| compound | symmetry | system | theory | result |
|---|---|---|---|---|
| orthorhombic PaBr3Cl | No. 63 | - | r2SCAN+rVV10 shifted to the HSE06 gap | onset of direct absorption at 1 per μm 3.44 eV; calculated onset above band gap 0.50 eV; onset of direct absorption at 10 per μm 5.59 eV; direct absorption at 589 nm 0.00 per μm; efficiency of an ideal solar cell 0.5 μm thick by direct absorption 1.0 % |
| tetragonal TiFe4Al8 intermetallic | No. 139 | - | r²SCAN | magnetisation 0.38 T; spin polarisation at Fermi level -26 % |
| tetragonal Nb2CuZn intermetallic | No. 123 | - | r²SCAN | states at the Fermi level per eV per atom of its element (Nb 4d) 0.90; states at the Fermi level per eV per atom of its element (Cu 3d) 0.16; states at the Fermi level per eV per atom of its element (Zn 3d) 0.018 |
| tetragonal Sr2Ir4GaGe3 (strontium iridium gallium germanide) | No. 115 | - | r²SCAN | mean Bader basin volume (Sr) 16.9 Å³; mean Bader basin volume (Ir) 23.4 Å³; mean Bader basin volume (Ga) 13.7 Å³; mean Bader basin volume (Ge) 15.5 Å³ |
| orthorhombic Mg6Ir5Cu intermetallic | No. 65 | 193Ir Mössbauer spectrum | r²SCAN | mean isomer shift against Ir metal -0.18 mm/s |
| tetragonal NaPbRhF6 (sodium lead rhodium fluoride) | No. 102 | - | r²SCAN | distance to the next valence band 0.00 eV |
| orthorhombic diboron tetrachloride (B2Cl4) | No. 61 | - | r2SCAN+rVV10 shifted to the HSE06 gap | refractive index at 589 nm (along a) 1.72; refractive index at 589 nm (along b) 1.75; refractive index at 589 nm (along c) 1.88 |
| monoclinic RbSb2O4(PO4) | No. 15 | - | r²SCAN | elastic constant (C46) 1.5 GPa |
| rhombohedral Nb2MoTe4Se2 | No. 160 | - | r2SCAN+rVV10 | states at Fermi level with spin-orbit coupling 0.36 per eV per atom |
| IrBe5 | F-43m | - | r²SCAN | absorption of a small sphere in water (400 to 700 nm) 16 μm²/μm³; absorption of a small sphere in water (700 to 1350 nm) 12 μm²/μm³ |
| tetragonal Ti2FeRh intermetallic | No. 123 | - | r²SCAN | permittivity at 633 nm (ε1) -0.45; permittivity at 633 nm (ε2) 24 |
| BaZrV2O8 | P-3m1 | - | r2SCAN shifted to the HSE06 gap | refractive index at 589 nm (across c) 1.96; refractive index at 589 nm (along c) 2.03 |